DFT results

r²SCAN run on amorphous InGaZnO4, O atom (bonded to 2 In and 1 Zn; 3.33 Å from the defect) at interstitial H (charge -1; as H on metal; nearest metals In at 1.7 Å, Ga at 2.4 Å, In at 2.6 Å, In at 3.1 Å and In at 3.2 Å) (remark: such values missed their lab check; a learned potential made the glass; usually not the lowest form at this charge) finished: oxygen-17 quadrupolar coupling C_Q = 4.98 MHz, electric field gradient asymmetry parameter = 0.40
r²SCAN molecular dynamics run on amorphous SiO2 with 1.4 free OH per nm², one impact of a neutral 25 eV Ar atom, incident along the normal, on a line that passes 1.52 Å from O 3.6 Å below the top and 1.12 Å from O 6.3 Å below the top, slab at 0 K, depths below the host's highest atom, negative above it (remark: one trajectory, not a mean; a learned potential made the glass) finished: projectile depth in the 1.2 fs snapshot = -1.02 angstrom, projectile depth in the 7.1 fs snapshot = -0.37 angstrom, projectile depth in the 13 fs snapshot = 0.28 angstrom, projectile depth in the 19 fs snapshot = 0.92 angstrom, projectile depth in the 24.9 fs snapshot = 1.57 angstrom, projectile depth in the 31 fs snapshot = 2.22 angstrom